{"compound": "Nb3SnS5Se3", "space_group": "P3m1", "system": "at 1 GPa", "method": "r2SCAN+rVV10", "dilatation ΔV/V [%]": -2.536}
{"compound": "Ba2CuO2F2", "space_group": "I4/mmm, No. 139", "system": "at 4 GPa", "method": "r2SCAN", "dilatation ΔV/V [%]": -4.033}
{"compound": "Ti5Pt4NiGe5", "space_group": "R3m, No. 160", "system": "at 6 GPa", "method": "r2SCAN", "dilatation ΔV/V [%]": -3.313}
{"compound": "Ba2GaO3Br", "space_group": "P4/nmm, No. 129", "system": "at 9 GPa", "method": "HSE06", "dilatation ΔV/V [%]": -13.74}